Relaxed structures from a DFT study of these cases:
- a 2-atom Nb cluster on bare TiN(111), ending in Ti
- a single Nb adatom on bare TiN(111), ending in Ti
- a 3-atom Nb cluster on bare TiN(111), ending in Ti
- a 4-atom Nb cluster on bare TiN(111), ending in Ti
- a 5-atom Nb cluster on bare TiN(111), ending in Ti
- a 6-atom Nb cluster on bare TiN(111), ending in Ti

They can include metastable forms and reference structures, such as a clean host or a free molecule. Learned potentials proposed many of the starting structures, and made any amorphous part.

A slab (N36Nb4O12Ti48, net moment 2.6 μB), relaxed in RPBE with the first 48 atoms held:
100
Lattice="10.3475 0 0 -5.1737 8.9612 0 0 0 26.7" pbc="T T F"
O 1.725 0 2
O 6.898 0 2
O -0.862 1.494 2
O 4.311 1.494 2
O 1.725 2.987 2
O 6.898 2.987 2
O -0.862 4.481 2
O 4.311 4.481 2
O -3.449 5.974 2
O 1.725 5.974 2
O -0.862 7.468 2
O 4.311 7.468 2
Ti 3.449 0 2.95
Ti 8.623 0 2.95
Ti 0.862 1.494 2.95
Ti 6.036 1.494 2.95
Ti -1.725 2.987 2.95
Ti 3.449 2.987 2.95
Ti 0.862 4.481 2.95
Ti 6.036 4.481 2.95
Ti -1.725 5.974 2.95
Ti 3.449 5.974 2.95
Ti -4.312 7.468 2.95
Ti 0.862 7.468 2.95
N 0 0 4.17
N 5.174 0 4.17
N 2.587 1.494 4.17
N 7.761 1.494 4.17
N 0 2.987 4.17
N 5.174 2.987 4.17
N -2.587 4.481 4.17
N 2.587 4.481 4.17
N 0 5.974 4.17
N 5.174 5.974 4.17
N -2.587 7.468 4.17
N 2.587 7.468 4.17
Ti 1.725 0 5.389
Ti 6.898 0 5.389
Ti -0.862 1.494 5.389
Ti 4.311 1.494 5.389
Ti 1.725 2.987 5.389
Ti 6.898 2.987 5.389
Ti -0.862 4.481 5.389
Ti 4.311 4.481 5.389
Ti -3.449 5.974 5.389
Ti 1.725 5.974 5.389
Ti -0.862 7.468 5.389
Ti 4.311 7.468 5.389
N 8.621 0.003 6.647
N 3.448 5.972 6.647
N -4.308 7.468 6.647
N 3.445 0.005 6.663
N 0.869 1.505 6.659
N 6.034 1.488 6.663
N -1.718 2.986 6.663
N 3.455 2.988 6.663
N 0.86 4.487 6.663
N 6.043 4.469 6.659
N -1.729 5.969 6.663
N 0.849 7.468 6.659
Ti 0.005 0.009 7.89
Ti 5.154 -0.001 7.935
Ti 2.596 1.511 7.935
Ti 7.762 1.492 7.919
Ti 0.011 3.004 7.935
Ti 5.185 2.97 7.935
Ti -2.578 4.463 7.935
Ti 2.588 4.483 7.919
Ti -0.02 5.975 7.935
Ti 5.179 5.966 7.89
Ti -2.589 7.468 7.919
Ti 2.577 7.468 7.89
N 1.732 0.009 9.138
N 6.887 0.002 9.138
N -0.858 1.504 9.138
N 4.316 4.47 9.138
N -3.442 5.965 9.139
N 1.713 5.973 9.138
N 4.311 7.468 9.103
N 4.311 1.494 9.209
N 1.734 3.003 9.191
N 6.908 2.971 9.191
N -0.862 4.481 9.209
N -0.881 7.468 9.191
Ti 0.838 1.452 10.285
Ti 6.058 1.469 10.325
Ti 3.46 3.019 10.325
Ti 8.634 2.956 10.325
Ti 0.884 4.506 10.325
Ti 6.012 4.523 10.285
Ti -1.757 5.981 10.325
Ti 3.462 5.997 10.302
Ti 0.911 7.468 10.285
Ti 6.01 7.468 10.302
Ti 3.462 8.939 10.302
Ti -1.757 8.955 10.325
Nb 0.006 0.012 12.506
Nb 5.181 5.96 12.507
Nb 2.571 7.467 12.507
Nb 4.311 7.466 14.167

A slab (N36Nb5O12Ti48), relaxed in PBEsol with the first 48 atoms held:
101
Lattice="10.3475 0 0 -5.1737 8.9612 0 0 0 26.7" pbc="T T F"
O 1.725 0 2
O 6.898 0 2
O -0.862 1.494 2
O 4.311 1.494 2
O 1.725 2.987 2
O 6.898 2.987 2
O -0.862 4.481 2
O 4.311 4.481 2
O -3.449 5.974 2
O 1.725 5.974 2
O -0.862 7.468 2
O 4.311 7.468 2
Ti 3.449 0 2.95
Ti 8.623 0 2.95
Ti 0.862 1.494 2.95
Ti 6.036 1.494 2.95
Ti -1.725 2.987 2.95
Ti 3.449 2.987 2.95
Ti 0.862 4.481 2.95
Ti 6.036 4.481 2.95
Ti -1.725 5.974 2.95
Ti 3.449 5.974 2.95
Ti -4.312 7.468 2.95
Ti 0.862 7.468 2.95
N 0 0 4.17
N 5.174 0 4.17
N 2.587 1.494 4.17
N 7.761 1.494 4.17
N 0 2.987 4.17
N 5.174 2.987 4.17
N -2.587 4.481 4.17
N 2.587 4.481 4.17
N 0 5.974 4.17
N 5.174 5.974 4.17
N -2.587 7.468 4.17
N 2.587 7.468 4.17
Ti 1.725 0 5.389
Ti 6.898 0 5.389
Ti -0.862 1.494 5.389
Ti 4.311 1.494 5.389
Ti 1.725 2.987 5.389
Ti 6.898 2.987 5.389
Ti -0.862 4.481 5.389
Ti 4.311 4.481 5.389
Ti -3.449 5.974 5.389
Ti 1.725 5.974 5.389
Ti -0.862 7.468 5.389
Ti 4.311 7.468 5.389
N 8.636 0.013 6.613
N 0.874 1.492 6.615
N 6.043 1.496 6.616
N 3.449 2.978 6.616
N 8.619 2.99 6.607
N 0.861 4.486 6.599
N 6.023 4.476 6.615
N -1.736 5.978 6.608
N 3.452 5.98 6.606
N 0.867 7.481 6.607
N 6.035 7.465 6.616
N -1.72 8.956 6.621
Ti 5.184 0.013 7.846
Ti 7.769 1.499 7.849
Ti 0.001 2.983 7.811
Ti 2.59 4.478 7.812
Ti 7.732 4.483 7.829
Ti -0.011 5.991 7.797
Ti 5.169 5.969 7.847
Ti -2.6 7.465 7.848
Ti 2.601 7.494 7.826
Ti 0.027 0.005 7.852
Ti 2.602 1.472 7.854
Ti 5.16 2.97 7.856
N 1.718 3.006 9.035
N -0.865 4.491 9.002
N 1.723 5.987 9
N -0.868 7.486 9.036
N 6.922 0.017 9.082
N -0.839 1.478 9.051
N 4.323 1.482 9.114
N 6.885 2.991 9.071
N 4.319 4.456 9.05
N 6.877 5.968 9.085
N 4.319 7.484 9.068
N -3.438 8.947 9.111
Ti -1.674 3.007 10.146
Ti 3.42 5.947 10.138
Ti -1.694 5.969 10.142
Ti 0.864 7.445 10.141
Ti 6.059 1.504 10.178
Ti 0.853 1.568 10.158
Ti 3.4 3.041 10.166
Ti 0.836 4.537 10.193
Ti 6.049 4.47 10.194
Ti 6.023 7.46 10.178
Ti -1.708 8.944 10.171
Ti 3.464 8.949 10.187
Nb -1.901 4.407 12.332
Nb 2.351 6.88 12.33
Nb 0.148 3.076 12.472
Nb 2.474 4.453 12.481
Nb 0.004 6.003 12.548

A slab (N36Nb5O12Ti48), relaxed in PBEsol with the first 48 atoms held:
101
Lattice="10.3475 0 0 -5.1737 8.9612 0 0 0 26.7" pbc="T T F"
O 1.725 0 2
O 6.898 0 2
O -0.862 1.494 2
O 4.311 1.494 2
O 1.725 2.987 2
O 6.898 2.987 2
O -0.862 4.481 2
O 4.311 4.481 2
O -3.449 5.974 2
O 1.725 5.974 2
O -0.862 7.468 2
O 4.311 7.468 2
Ti 3.449 0 2.95
Ti 8.623 0 2.95
Ti 0.862 1.494 2.95
Ti 6.036 1.494 2.95
Ti -1.725 2.987 2.95
Ti 3.449 2.987 2.95
Ti 0.862 4.481 2.95
Ti 6.036 4.481 2.95
Ti -1.725 5.974 2.95
Ti 3.449 5.974 2.95
Ti -4.312 7.468 2.95
Ti 0.862 7.468 2.95
N 0 0 4.17
N 5.174 0 4.17
N 2.587 1.494 4.17
N 7.761 1.494 4.17
N 0 2.987 4.17
N 5.174 2.987 4.17
N -2.587 4.481 4.17
N 2.587 4.481 4.17
N 0 5.974 4.17
N 5.174 5.974 4.17
N -2.587 7.468 4.17
N 2.587 7.468 4.17
Ti 1.725 0 5.389
Ti 6.898 0 5.389
Ti -0.862 1.494 5.389
Ti 4.311 1.494 5.389
Ti 1.725 2.987 5.389
Ti 6.898 2.987 5.389
Ti -0.862 4.481 5.389
Ti 4.311 4.481 5.389
Ti -3.449 5.974 5.389
Ti 1.725 5.974 5.389
Ti -0.862 7.468 5.389
Ti 4.311 7.468 5.389
N 8.633 -0.001 6.611
N 0.864 1.48 6.609
N 6.029 1.501 6.608
N -1.725 2.996 6.599
N 3.441 2.983 6.614
N 0.872 4.489 6.602
N 6.025 4.483 6.619
N -1.727 5.982 6.607
N 3.456 5.982 6.62
N 0.875 7.483 6.612
N 6.036 7.454 6.623
N -1.726 8.951 6.616
Ti 5.165 0.011 7.841
Ti 2.586 1.465 7.84
Ti 7.766 1.499 7.806
Ti 0.011 2.989 7.794
Ti 5.14 2.996 7.849
Ti 2.605 4.486 7.837
Ti 7.747 4.498 7.823
Ti 0.009 5.996 7.806
Ti 5.17 5.959 7.872
Ti -2.592 7.456 7.855
Ti 2.613 7.486 7.853
Ti 5.184 8.93 7.863
N 6.91 0.005 9.037
N -0.85 1.481 8.995
N 1.733 2.994 9
N 6.898 3.002 9.004
N -0.868 4.479 8.982
N 1.747 5.999 9.038
N 4.273 1.49 9.085
N 4.31 4.485 9.128
N 6.889 5.96 9.108
N -0.853 7.478 9.064
N 4.312 7.463 9.127
N -3.442 8.941 9.104
Ti 0.836 1.545 10.142
Ti 6.071 1.507 10.097
Ti 8.637 2.958 10.146
Ti 0.824 4.514 10.123
Ti 8.604 0.102 10.222
Ti 3.4 2.989 10.158
Ti 6.1 4.434 10.205
Ti -1.664 5.939 10.166
Ti 3.421 5.978 10.19
Ti 0.856 7.449 10.175
Ti 6.034 7.467 10.189
Ti -1.714 8.95 10.18
Nb 7.316 1.746 12.262
Nb 0.967 3.238 12.394
Nb 0.087 5.864 12.351
Nb -0.664 1.442 12.55
Nb -1.65 4.228 12.469

A slab (N36Nb5O12Ti48), relaxed in PBEsol with the first 48 atoms held:
101
Lattice="10.3475 0 0 -5.1737 8.9612 0 0 0 26.7" pbc="T T F"
O 1.725 0 2
O 6.898 0 2
O -0.862 1.494 2
O 4.311 1.494 2
O 1.725 2.987 2
O 6.898 2.987 2
O -0.862 4.481 2
O 4.311 4.481 2
O -3.449 5.974 2
O 1.725 5.974 2
O -0.862 7.468 2
O 4.311 7.468 2
Ti 3.449 0 2.95
Ti 8.623 0 2.95
Ti 0.862 1.494 2.95
Ti 6.036 1.494 2.95
Ti -1.725 2.987 2.95
Ti 3.449 2.987 2.95
Ti 0.862 4.481 2.95
Ti 6.036 4.481 2.95
Ti -1.725 5.974 2.95
Ti 3.449 5.974 2.95
Ti -4.312 7.468 2.95
Ti 0.862 7.468 2.95
N 0 0 4.17
N 5.174 0 4.17
N 2.587 1.494 4.17
N 7.761 1.494 4.17
N 0 2.987 4.17
N 5.174 2.987 4.17
N -2.587 4.481 4.17
N 2.587 4.481 4.17
N 0 5.974 4.17
N 5.174 5.974 4.17
N -2.587 7.468 4.17
N 2.587 7.468 4.17
Ti 1.725 0 5.389
Ti 6.898 0 5.389
Ti -0.862 1.494 5.389
Ti 4.311 1.494 5.389
Ti 1.725 2.987 5.389
Ti 6.898 2.987 5.389
Ti -0.862 4.481 5.389
Ti 4.311 4.481 5.389
Ti -3.449 5.974 5.389
Ti 1.725 5.974 5.389
Ti -0.862 7.468 5.389
Ti 4.311 7.468 5.389
N 8.629 0.021 6.617
N 0.871 1.497 6.608
N 6.042 1.491 6.617
N -1.727 2.994 6.62
N 3.457 2.978 6.61
N 0.864 4.481 6.598
N 6.03 4.475 6.617
N -1.733 5.967 6.61
N 3.449 5.983 6.599
N -4.316 7.475 6.612
N 0.865 7.474 6.605
N -1.719 8.953 6.615
Ti 0.007 0.02 7.848
Ti 2.617 1.47 7.838
Ti -0.001 2.998 7.827
Ti 2.589 4.476 7.809
Ti 0.001 5.967 7.807
Ti 5.174 5.984 7.822
Ti -2.602 7.454 7.834
Ti 2.598 7.497 7.827
Ti 0.01 8.959 7.849
Ti 7.764 1.523 7.864
Ti 5.179 2.965 7.853
Ti 7.727 4.467 7.857
N 1.729 3.014 8.995
N -0.835 4.469 9.036
N 4.312 4.469 9.001
N 1.718 5.98 8.989
N -0.869 7.478 9.019
N 6.905 0.013 9.074
N 4.326 1.467 9.101
N 9.469 1.517 9.074
N 6.902 2.986 9.131
N 6.86 5.97 9.082
N 4.317 7.497 9.051
N -3.433 8.935 9.077
Ti 0.874 1.56 10.1
Ti -1.673 5.968 10.093
Ti 3.415 5.966 10.108
Ti 6.037 1.484 10.177
Ti -1.627 3.024 10.225
Ti 3.407 3.009 10.171
Ti 5.979 4.483 10.162
Ti 0.849 7.414 10.178
Ti 6.019 7.458 10.159
Ti -1.729 8.933 10.168
Ti 3.427 8.939 10.175
Ti 0.941 4.543 10.311
Nb 0.879 2.64 12.245
Nb 3.432 4.482 12.329
Nb -0.559 5.869 12.274
Nb 2.195 6.835 12.364
Nb 1.203 4.685 13.486

A slab (N36Nb5O12Ti48), relaxed in PBEsol with the first 48 atoms held:
101
Lattice="10.3475 0 0 -5.1737 8.9612 0 0 0 26.7" pbc="T T F"
O 1.725 0 2
O 6.898 0 2
O -0.862 1.494 2
O 4.311 1.494 2
O 1.725 2.987 2
O 6.898 2.987 2
O -0.862 4.481 2
O 4.311 4.481 2
O -3.449 5.974 2
O 1.725 5.974 2
O -0.862 7.468 2
O 4.311 7.468 2
Ti 3.449 0 2.95
Ti 8.623 0 2.95
Ti 0.862 1.494 2.95
Ti 6.036 1.494 2.95
Ti -1.725 2.987 2.95
Ti 3.449 2.987 2.95
Ti 0.862 4.481 2.95
Ti 6.036 4.481 2.95
Ti -1.725 5.974 2.95
Ti 3.449 5.974 2.95
Ti -4.312 7.468 2.95
Ti 0.862 7.468 2.95
N 0 0 4.17
N 5.174 0 4.17
N 2.587 1.494 4.17
N 7.761 1.494 4.17
N 0 2.987 4.17
N 5.174 2.987 4.17
N -2.587 4.481 4.17
N 2.587 4.481 4.17
N 0 5.974 4.17
N 5.174 5.974 4.17
N -2.587 7.468 4.17
N 2.587 7.468 4.17
Ti 1.725 0 5.389
Ti 6.898 0 5.389
Ti -0.862 1.494 5.389
Ti 4.311 1.494 5.389
Ti 1.725 2.987 5.389
Ti 6.898 2.987 5.389
Ti -0.862 4.481 5.389
Ti 4.311 4.481 5.389
Ti -3.449 5.974 5.389
Ti 1.725 5.974 5.389
Ti -0.862 7.468 5.389
Ti 4.311 7.468 5.389
N 3.452 0.005 6.606
N 8.62 0.005 6.616
N 0.864 1.477 6.613
N 6.037 1.51 6.614
N -1.722 2.982 6.606
N 3.446 2.983 6.616
N 0.871 4.472 6.606
N 6.027 4.488 6.615
N -1.721 5.974 6.598
N 3.441 5.974 6.621
N 0.871 7.477 6.606
N 6.027 7.46 6.614
Ti 5.188 0.024 7.828
Ti 2.587 1.486 7.848
Ti 7.76 1.501 7.848
Ti 0.014 2.963 7.827
Ti 2.591 4.465 7.847
Ti 7.755 4.479 7.811
Ti 0.019 5.974 7.796
Ti -2.592 7.469 7.811
Ti 2.59 7.483 7.847
Ti 5.163 3.009 7.853
Ti 5.148 5.974 7.852
Ti 5.163 8.939 7.852
N 6.872 2.997 9.047
N -0.854 4.48 8.998
N -3.432 5.974 9.032
N 1.74 5.974 9.03
N -0.854 7.468 8.998
N -3.475 8.951 9.047
N 6.9 0.025 9.083
N -0.854 1.481 9.064
N 4.32 1.506 9.066
N 1.727 2.962 9.082
N 4.293 4.481 9.107
N 4.293 7.468 9.107
Ti -1.735 3.032 10.134
Ti 0.84 4.498 10.135
Ti 0.84 7.449 10.136
Ti -1.735 8.915 10.136
Ti 8.62 0.021 10.176
Ti 0.843 1.487 10.186
Ti 6.017 1.501 10.189
Ti 3.446 2.967 10.177
Ti 6.1 4.503 10.157
Ti -1.666 5.974 10.189
Ti 3.419 5.974 10.167
Ti -4.248 7.445 10.155
Nb -0.406 3.511 12.325
Nb -0.411 8.424 12.326
Nb -2.563 4.616 12.479
Nb 0.028 5.969 12.545
Nb -2.566 7.312 12.48

A slab (N36Nb5O12Ti48), relaxed in PBEsol with the first 48 atoms held:
101
Lattice="10.3475 0 0 -5.1737 8.9612 0 0 0 26.7" pbc="T T F"
O 1.725 0 2
O 6.898 0 2
O -0.862 1.494 2
O 4.311 1.494 2
O 1.725 2.987 2
O 6.898 2.987 2
O -0.862 4.481 2
O 4.311 4.481 2
O -3.449 5.974 2
O 1.725 5.974 2
O -0.862 7.468 2
O 4.311 7.468 2
Ti 3.449 0 2.95
Ti 8.623 0 2.95
Ti 0.862 1.494 2.95
Ti 6.036 1.494 2.95
Ti -1.725 2.987 2.95
Ti 3.449 2.987 2.95
Ti 0.862 4.481 2.95
Ti 6.036 4.481 2.95
Ti -1.725 5.974 2.95
Ti 3.449 5.974 2.95
Ti -4.312 7.468 2.95
Ti 0.862 7.468 2.95
N 0 0 4.17
N 5.174 0 4.17
N 2.587 1.494 4.17
N 7.761 1.494 4.17
N 0 2.987 4.17
N 5.174 2.987 4.17
N -2.587 4.481 4.17
N 2.587 4.481 4.17
N 0 5.974 4.17
N 5.174 5.974 4.17
N -2.587 7.468 4.17
N 2.587 7.468 4.17
Ti 1.725 0 5.389
Ti 6.898 0 5.389
Ti -0.862 1.494 5.389
Ti 4.311 1.494 5.389
Ti 1.725 2.987 5.389
Ti 6.898 2.987 5.389
Ti -0.862 4.481 5.389
Ti 4.311 4.481 5.389
Ti -3.449 5.974 5.389
Ti 1.725 5.974 5.389
Ti -0.862 7.468 5.389
Ti 4.311 7.468 5.389
N 3.459 0.008 6.602
N 8.613 0.001 6.619
N 0.859 1.502 6.608
N 6.042 1.5 6.619
N 3.461 3.002 6.612
N 8.623 2.972 6.625
N 0.86 4.469 6.615
N 6.046 4.479 6.61
N -1.723 5.96 6.608
N 3.441 5.981 6.608
N -4.312 7.476 6.598
N 0.854 7.463 6.614
Ti 5.192 0.006 7.836
Ti 10.335 0.018 7.824
Ti 2.594 1.515 7.809
Ti 2.576 4.49 7.84
Ti -0.001 5.946 7.841
Ti 5.179 5.976 7.805
Ti -2.576 7.469 7.791
Ti 2.555 7.476 7.848
Ti 7.756 1.478 7.875
Ti -0.005 2.975 7.859
Ti 5.201 3.003 7.853
Ti 7.769 4.45 7.863
N 4.333 1.517 9.038
N 4.321 4.484 9.035
N -3.438 5.962 8.994
N -0.854 7.473 8.998
N 4.311 7.481 9.001
N -3.455 8.957 8.982
N 6.896 0.004 9.126
N 9.476 1.478 9.107
N 1.733 2.997 9.066
N 6.897 2.983 9.126
N -0.856 4.46 9.103
N 1.688 5.969 9.082
Ti 3.413 0.029 10.12
Ti -1.752 6.023 10.141
Ti 3.483 5.987 10.095
Ti 6.047 7.436 10.141
Ti 0.922 1.454 10.169
Ti 6.007 1.494 10.191
Ti 3.443 2.971 10.169
Ti 8.618 2.984 10.187
Ti 0.872 4.471 10.181
Ti 6.016 4.581 10.222
Ti 0.814 7.467 10.156
Ti 3.51 8.911 10.203
Nb 4.721 6.24 12.264
Nb 2.674 1.359 12.363
Nb -1.608 7.702 12.39
Nb -4.233 8.707 12.472
Nb -3.251 5.921 12.552

A slab (N36Nb5O12Ti48), relaxed in PBEsol with the first 48 atoms held:
101
Lattice="10.3475 0 0 -5.1737 8.9612 0 0 0 26.7" pbc="T T F"
O 1.725 0 2
O 6.898 0 2
O -0.862 1.494 2
O 4.311 1.494 2
O 1.725 2.987 2
O 6.898 2.987 2
O -0.862 4.481 2
O 4.311 4.481 2
O -3.449 5.974 2
O 1.725 5.974 2
O -0.862 7.468 2
O 4.311 7.468 2
Ti 3.449 0 2.95
Ti 8.623 0 2.95
Ti 0.862 1.494 2.95
Ti 6.036 1.494 2.95
Ti -1.725 2.987 2.95
Ti 3.449 2.987 2.95
Ti 0.862 4.481 2.95
Ti 6.036 4.481 2.95
Ti -1.725 5.974 2.95
Ti 3.449 5.974 2.95
Ti -4.312 7.468 2.95
Ti 0.862 7.468 2.95
N 0 0 4.17
N 5.174 0 4.17
N 2.587 1.494 4.17
N 7.761 1.494 4.17
N 0 2.987 4.17
N 5.174 2.987 4.17
N -2.587 4.481 4.17
N 2.587 4.481 4.17
N 0 5.974 4.17
N 5.174 5.974 4.17
N -2.587 7.468 4.17
N 2.587 7.468 4.17
Ti 1.725 0 5.389
Ti 6.898 0 5.389
Ti -0.862 1.494 5.389
Ti 4.311 1.494 5.389
Ti 1.725 2.987 5.389
Ti 6.898 2.987 5.389
Ti -0.862 4.481 5.389
Ti 4.311 4.481 5.389
Ti -3.449 5.974 5.389
Ti 1.725 5.974 5.389
Ti -0.862 7.468 5.389
Ti 4.311 7.468 5.389
N 3.437 0 6.601
N 0.843 1.494 6.619
N 6.036 1.494 6.59
N -1.721 2.997 6.613
N 3.437 2.988 6.602
N 0.864 4.471 6.619
N 6.048 4.493 6.609
N -1.716 5.982 6.615
N 3.458 5.967 6.616
N -4.309 7.477 6.619
N 0.875 7.456 6.608
N 3.453 8.952 6.612
Ti 2.562 1.494 7.829
Ti 7.763 1.494 7.804
Ti 5.162 3.001 7.784
Ti -2.562 4.502 7.847
Ti 0.018 5.956 7.845
Ti 5.192 5.994 7.846
Ti 2.613 7.447 7.847
Ti -2.586 7.471 7.85
Ti -0.011 8.948 7.782
Ti -0.02 2.992 7.868
Ti 2.588 4.477 7.851
Ti 5.154 8.957 7.867
N 4.294 1.494 8.986
N 6.901 2.991 9
N 4.315 4.486 9.031
N -0.859 7.463 9.03
N 1.727 8.957 9
N 1.718 0.007 9.064
N 9.468 1.494 9.078
N 1.718 2.98 9.065
N -0.855 4.486 9.118
N -3.43 5.997 9.095
N 1.744 5.952 9.094
N 4.319 7.463 9.119
Ti 6.026 1.494 10.11
Ti 6.019 4.443 10.101
Ti 0.844 7.506 10.101
Ti 3.494 0.035 10.182
Ti 8.556 0.056 10.204
Ti 0.895 1.494 10.184
Ti 8.556 2.931 10.205
Ti 3.495 2.951 10.185
Ti 0.881 4.458 10.178
Ti 3.476 5.948 10.167
Ti -1.697 6.001 10.166
Ti -4.292 7.492 10.178
Nb 5.353 3.104 12.316
Nb 0.178 8.824 12.309
Nb 2.88 1.484 12.411
Nb 7.445 1.485 12.393
Nb 4.715 1.48 14

A slab (N36Nb5O12Ti48), relaxed in PBEsol with the first 48 atoms held:
101
Lattice="10.3475 0 0 -5.1737 8.9612 0 0 0 26.7" pbc="T T F"
O 1.725 0 2
O 6.898 0 2
O -0.862 1.494 2
O 4.311 1.494 2
O 1.725 2.987 2
O 6.898 2.987 2
O -0.862 4.481 2
O 4.311 4.481 2
O -3.449 5.974 2
O 1.725 5.974 2
O -0.862 7.468 2
O 4.311 7.468 2
Ti 3.449 0 2.95
Ti 8.623 0 2.95
Ti 0.862 1.494 2.95
Ti 6.036 1.494 2.95
Ti -1.725 2.987 2.95
Ti 3.449 2.987 2.95
Ti 0.862 4.481 2.95
Ti 6.036 4.481 2.95
Ti -1.725 5.974 2.95
Ti 3.449 5.974 2.95
Ti -4.312 7.468 2.95
Ti 0.862 7.468 2.95
N 0 0 4.17
N 5.174 0 4.17
N 2.587 1.494 4.17
N 7.761 1.494 4.17
N 0 2.987 4.17
N 5.174 2.987 4.17
N -2.587 4.481 4.17
N 2.587 4.481 4.17
N 0 5.974 4.17
N 5.174 5.974 4.17
N -2.587 7.468 4.17
N 2.587 7.468 4.17
Ti 1.725 0 5.389
Ti 6.898 0 5.389
Ti -0.862 1.494 5.389
Ti 4.311 1.494 5.389
Ti 1.725 2.987 5.389
Ti 6.898 2.987 5.389
Ti -0.862 4.481 5.389
Ti 4.311 4.481 5.389
Ti -3.449 5.974 5.389
Ti 1.725 5.974 5.389
Ti -0.862 7.468 5.389
Ti 4.311 7.468 5.389
N 8.622 0.016 6.624
N 0.858 1.486 6.607
N 6.042 1.489 6.619
N 3.459 2.981 6.601
N 8.613 2.988 6.618
N 0.861 4.474 6.597
N 6.027 4.487 6.614
N -1.733 5.969 6.608
N 3.45 5.989 6.608
N -4.314 7.481 6.616
N 0.872 7.47 6.611
N -1.714 8.947 6.612
Ti 2.593 1.474 7.807
Ti -0.012 2.971 7.825
Ti 5.193 2.982 7.836
Ti 2.598 4.48 7.792
Ti 7.729 4.474 7.848
Ti 0.005 5.972 7.804
Ti 5.173 6.004 7.841
Ti -2.598 7.458 7.842
Ti -0.004 0.014 7.859
Ti 7.755 1.511 7.874
Ti 2.594 7.498 7.863
Ti 0.028 8.946 7.854
N 4.333 1.472 9.037
N 1.718 2.993 8.981
N -0.863 4.469 9.002
N 4.319 4.477 8.997
N 1.735 5.988 8.993
N -0.854 7.467 9.036
N 6.896 0.007 9.125
N -0.872 1.511 9.105
N 6.896 2.986 9.126
N 6.861 5.981 9.081
N 4.316 7.491 9.103
N -3.443 8.953 9.064
Ti 3.411 2.961 10.12
Ti 0.873 4.515 10.143
Ti 3.419 5.928 10.142
Ti -1.69 5.964 10.096
Ti 3.44 0.022 10.169
Ti 8.614 0.008 10.186
Ti 0.92 1.536 10.167
Ti 6.006 1.497 10.191
Ti -1.667 3.038 10.201
Ti 5.986 4.485 10.156
Ti 0.84 7.37 10.223
Ti -4.304 7.48 10.182
Nb -0.458 5.713 12.264
Nb 2.672 1.614 12.358
Nb 3.561 4.25 12.386
Nb 0.941 3.237 12.469
Nb 1.917 6.029 12.551

A slab (N36Nb5O12Ti48, net moment 2.9 μB), relaxed in r2SCAN+rVV10 with the first 48 atoms held:
101
Lattice="10.3475 0 0 -5.1737 8.9612 0 0 0 26.7" pbc="T T F"
O 1.725 0 2
O 6.898 0 2
O -0.862 1.494 2
O 4.311 1.494 2
O 1.725 2.987 2
O 6.898 2.987 2
O -0.862 4.481 2
O 4.311 4.481 2
O -3.449 5.974 2
O 1.725 5.974 2
O -0.862 7.468 2
O 4.311 7.468 2
Ti 3.449 0 2.95
Ti 8.623 0 2.95
Ti 0.862 1.494 2.95
Ti 6.036 1.494 2.95
Ti -1.725 2.987 2.95
Ti 3.449 2.987 2.95
Ti 0.862 4.481 2.95
Ti 6.036 4.481 2.95
Ti -1.725 5.974 2.95
Ti 3.449 5.974 2.95
Ti -4.312 7.468 2.95
Ti 0.862 7.468 2.95
N 0 0 4.17
N 5.174 0 4.17
N 2.587 1.494 4.17
N 7.761 1.494 4.17
N 0 2.987 4.17
N 5.174 2.987 4.17
N -2.587 4.481 4.17
N 2.587 4.481 4.17
N 0 5.974 4.17
N 5.174 5.974 4.17
N -2.587 7.468 4.17
N 2.587 7.468 4.17
Ti 1.725 0 5.389
Ti 6.898 0 5.389
Ti -0.862 1.494 5.389
Ti 4.311 1.494 5.389
Ti 1.725 2.987 5.389
Ti 6.898 2.987 5.389
Ti -0.862 4.481 5.389
Ti 4.311 4.481 5.389
Ti -3.449 5.974 5.389
Ti 1.725 5.974 5.389
Ti -0.862 7.468 5.389
Ti 4.311 7.468 5.389
N 3.451 0.005 6.619
N 8.621 0.004 6.631
N 0.865 1.48 6.627
N 6.039 1.508 6.627
N -1.723 2.983 6.619
N 3.447 2.984 6.631
N 0.87 4.473 6.621
N 6.028 4.487 6.629
N -1.721 5.974 6.611
N 3.442 5.974 6.635
N 0.87 7.476 6.621
N 6.028 7.461 6.629
Ti 5.185 0.021 7.849
Ti 0.011 2.966 7.849
Ti 7.756 4.481 7.836
Ti 0.017 5.974 7.819
Ti -2.592 7.468 7.836
Ti 2.588 1.488 7.875
Ti 7.762 1.499 7.875
Ti 5.166 3.004 7.876
Ti 2.592 4.468 7.875
Ti 5.149 5.974 7.874
Ti 2.592 7.481 7.875
Ti 5.166 8.945 7.876
N -0.855 4.481 9.029
N -0.855 7.468 9.029
N 6.9 0.022 9.098
N -0.852 1.484 9.089
N 4.321 1.504 9.089
N 1.726 2.965 9.099
N 6.874 2.997 9.07
N 4.295 4.481 9.117
N -3.433 5.974 9.06
N 1.739 5.974 9.054
N 4.295 7.468 9.117
N -3.474 8.951 9.07
Ti 8.621 0.017 10.242
Ti 0.847 1.487 10.239
Ti 6.021 1.5 10.239
Ti -1.735 3.029 10.19
Ti 3.447 2.971 10.242
Ti 0.844 4.501 10.187
Ti 6.094 4.501 10.208
Ti 3.424 5.974 10.235
Ti -4.254 7.447 10.208
Ti 0.844 7.448 10.187
Ti -1.735 8.92 10.189
Ti -1.666 5.974 10.25
Nb -0.391 3.511 12.403
Nb -0.39 8.438 12.403
Nb -2.568 4.599 12.545
Nb -2.566 7.349 12.546
Nb 0.053 5.974 12.616
